Calculated properties

Q: What does r2SCAN meta-GGA give for tetragonal B1 Ca1 K1 N2 in I-4m2 (remark: without LO-TO splitting)?
A: The highest zone-center phonon is 1663 cm⁻¹.